monoclinic NpScNa2Te4 (space group P2/m)
functional: r²SCAN+rVV10 shifted to the HSE06 gap
n(589 nm) nearly ⊥ ab: 2.81
refractive index for 589 nm light polarised parallel to the b-axis: 3.62
refractive index at 589 nm in a direction 4° from the a axis: 3.73

orthorhombic ordered Sr0.5Ca0.5HfO3 (space group Pmc2_1)
functional: r²SCAN shifted to the HSE06 gap
refractive index n along [100] at λ = 589 nm: 1.98
refractive index for 589 nm light polarised parallel to the b-axis: 1.99
c-axis refractive index at 589 nm: 1.98

monoclinic W2Nd2O9 (space group P2_1/c)
functional: r²SCAN shifted to the HSE06 gap
index of refraction at 589 nm for light polarized 45° from the c-axis: 2.15
refractive index for 589 nm light polarised parallel to the b-axis: 2.20
refractive index at 589 nm in a direction 27° from the a axis: 2.28

Ag3Al2F9 (space group R-3c)
functional: r²SCAN shifted to the HSE06 gap
refractive index for 589 nm light polarised normal to the c axis: 1.58
c-axis refractive index at 589 nm: 1.56

rhombohedral MnPbLi2Br6 (space group R3)
functional: r²SCAN+U+rVV10 shifted to the HSE06 gap
refractive index for 589 nm light polarised normal to the c axis: 2.11
c-axis refractive index at 589 nm: 2.09

trigonal InTlSiF6 (space group P3m1)
functional: r²SCAN shifted to the HSE06 gap
refractive index for 589 nm light polarised normal to the c axis: 1.78
c-axis refractive index at 589 nm: 1.76

monoclinic Zn2KBr5 (space group P2_1/m)
functional: r²SCAN+rVV10 shifted to the HSE06 gap
refractive index at 589 nm in a direction 62° from the a axis: 1.82
refractive index for 589 nm light polarised parallel to the b-axis: 1.84
index of refraction at 589 nm for light polarized 24° from the c-axis: 1.88

orthorhombic C6H8NNaO5 (space group Ima2)
functional: r²SCAN+rVV10 shifted to the HSE06 gap
refractive index n along [100] at λ = 589 nm: 1.45
refractive index for 589 nm light polarised parallel to the b-axis: 2.48
c-axis refractive index at 589 nm: 1.81

monoclinic CuMgNaH4 (space group P2_1/m)
functional: r²SCAN shifted to the HSE06 gap
n(589 nm) nearly ⊥ ab: 2.05
refractive index at 589 nm in a direction 8° from the a axis: 2.16
refractive index for 589 nm light polarised parallel to the b-axis: 2.16

triclinic FeIBr (space group P-1)
functional: r²SCAN+U+rVV10 shifted to the HSE06 gap
refractive index at 589 nm in a direction 8° from the a axis: 1.99
index of refraction at 589 nm for light polarized 23° from the c-axis: 2.05
principal refractive index at 589 nm approximately along b*: 2.08

rhombohedral Ni2S3O12 (space group R-3)
functional: r²SCAN+U shifted to the HSE06 gap
refractive index for 589 nm light polarised normal to the c axis: 0.24
c-axis refractive index at 589 nm: 0.17

orthorhombic AsOF (space group Pna2_1)
functional: r²SCAN+rVV10 shifted to the HSE06 gap
refractive index n along [100] at λ = 589 nm: 1.71
refractive index for 589 nm light polarised parallel to the b-axis: 1.74
c-axis refractive index at 589 nm: 1.79

triclinic PdC10N2H10Cl2 (space group P-1)
functional: r²SCAN+rVV10 shifted to the HSE06 gap
principal refractive index at 589 nm (39° from b): 1.68
index of refraction at 589 nm for light polarized 38° from the c-axis: 1.97
refractive index at 589 nm in a direction 52° from the a axis: 2.00

rhombohedral Ta6ScCl18 (space group R-3)
functional: r²SCAN shifted to the HSE06 gap
refractive index for 589 nm light polarised normal to the c axis: 1.89
c-axis refractive index at 589 nm: 1.84

orthorhombic UPb2SrO8 (space group Cmmm)
functional: r²SCAN shifted to the HSE06 gap
refractive index n along [100] at λ = 589 nm: 2.23
refractive index for 589 nm light polarised parallel to the b-axis: 2.40
c-axis refractive index at 589 nm: 2.43

orthorhombic Ga4PbCaO8 (space group Imm2)
functional: r²SCAN shifted to the HSE06 gap with spin–orbit coupling
refractive index n along [100] at λ = 589 nm: 1.97
refractive index for 589 nm light polarised parallel to the b-axis: 1.99
c-axis refractive index at 589 nm: 1.96

orthorhombic NiRb2P2 (space group Cmcm)
functional: r²SCAN+rVV10 shifted to the HSE06 gap
refractive index n along [100] at λ = 589 nm: 2.76
refractive index for 589 nm light polarised parallel to the b-axis: 2.83
c-axis refractive index at 589 nm: 3.50

orthorhombic CrMnSb2O8 (space group Cmmm)
functional: r²SCAN+U shifted to the HSE06 gap
refractive index n along [100] at λ = 589 nm: 2.09
refractive index for 589 nm light polarised parallel to the b-axis: 1.99
c-axis refractive index at 589 nm: 2.20

orthorhombic Pm2TlLiS4 (space group Cmcm)
functional: r²SCAN+rVV10 shifted to the HSE06 gap
refractive index n along [100] at λ = 589 nm: 2.66
refractive index for 589 nm light polarised parallel to the b-axis: 2.65
c-axis refractive index at 589 nm: 2.59

tetragonal ordered BaTe0.25Se0.75 (space group I4/mmm)
functional: r²SCAN+rVV10 shifted to the HSE06 gap
refractive index for 589 nm light polarised normal to the c axis: 2.39
c-axis refractive index at 589 nm: 2.38

triclinic Sn2Hg3Ag4Se9 (space group P1)
functional: r²SCAN+rVV10 shifted to the HSE06 gap
principal refractive index at 589 nm (19° from b): 3.17
refractive index at 589 nm in a direction 34° from the a axis: 3.41
index of refraction at 589 nm for light polarized 38° from the c-axis: 3.48

monoclinic C8H14O4 (space group P2_1/c)
functional: r²SCAN+rVV10 shifted to the HSE06 gap
index of refraction at 589 nm for light polarized 43° from the c-axis: 1.47
refractive index at 589 nm in a direction 44° from the a axis: 1.57
refractive index for 589 nm light polarised parallel to the b-axis: 1.60

monoclinic NpGa2PbBr8 (space group P2/m)
functional: r²SCAN+rVV10 shifted to the HSE06 gap
refractive index at 589 nm in a direction 44° from the a axis: 1.65
index of refraction at 589 nm for light polarized 43° from the c-axis: 1.87
refractive index for 589 nm light polarised parallel to the b-axis: 2.12

orthorhombic FeNiMg6O8 (space group Pmmm)
functional: r²SCAN+U shifted to the HSE06 gap
refractive index n along [100] at λ = 589 nm: 1.86
refractive index for 589 nm light polarised parallel to the b-axis: 1.86
c-axis refractive index at 589 nm: 1.87

orthorhombic MnGdKSe3 (space group Cmcm)
functional: r²SCAN+rVV10 shifted to the HSE06 gap
refractive index n along [100] at λ = 589 nm: 2.52
refractive index for 589 nm light polarised parallel to the b-axis: 2.29
c-axis refractive index at 589 nm: 2.55

trigonal Gd2GeAt2 (space group P-3m1)
functional: r²SCAN+rVV10 shifted to the HSE06 gap
refractive index for 589 nm light polarised normal to the c axis: 2.15
c-axis refractive index at 589 nm: 3.45

orthorhombic FeBa3F9 (space group Pnma)
functional: r²SCAN+U shifted to the HSE06 gap
refractive index n along [100] at λ = 589 nm: 1.55
refractive index for 589 nm light polarised parallel to the b-axis: 1.54
c-axis refractive index at 589 nm: 1.55

monoclinic Nb4Li2O11 (space group C2/m)
functional: r²SCAN+rVV10 shifted to the HSE06 gap
refractive index for 589 nm light polarised parallel to the b-axis: 2.01
index of refraction at 589 nm for light polarized 17° from the c-axis: 2.08
refractive index at 589 nm in a direction 51° from the a axis: 2.13

tetragonal MgSrAsH (space group P4/nmm)
functional: r²SCAN shifted to the HSE06 gap
refractive index for 589 nm light polarised normal to the c axis: 2.84
c-axis refractive index at 589 nm: 2.97

C9H13ClN2O6 (space group P21)
functional: r²SCAN+rVV10 shifted to the HSE06 gap
refractive index at 589 nm nearly normal to the bc plane: 1.65
refractive index for 589 nm light polarised parallel to the b-axis: 1.71
index of refraction at 589 nm for light polarized 6° from the c-axis: 1.92

PuO2(O2)·4H2O (space group C2/c)
functional: r²SCAN+rVV10 shifted to the HSE06 gap
index of refraction for 589 nm light polarized perpendicular to the bc-plane: 1.63
refractive index for 589 nm light polarised parallel to the b-axis: 1.83
c-axis refractive index at 589 nm: 1.94

triclinic C7H13N3O3 (space group P-1)
functional: r²SCAN+rVV10 shifted to the HSE06 gap
index of refraction at 589 nm for light polarized 17° from the c-axis: 1.58
refractive index at 589 nm in a direction 32° from the a axis: 1.65
principal refractive index at 589 nm (41° from b): 1.68